Computed values

* Cu (space group Fm-3m), cleavage through a sheet of Mn on Cu sites in the (111) plane, 18.09 Mn per nm² or 1 per primitive cell of the plane, neutral cell, cut between atomic planes 2.06 Å apart: r2SCAN traction at a rigid opening displacement of 2.2 Å 4.27 GPa
* Mo (space group Im-3m), cleavage through a sheet of Ta on Mo sites in the (100) plane, 2.52 Ta per nm² or 1 per 4 primitive cells of the plane, neutral cell, cut between atomic planes 1.58 Å apart: r2SCAN (remark: may be of another magnetic state; r2SCAN probably overstates the clean faces' magnetism) traction at a rigid opening displacement of 2.2 Å 12.5 GPa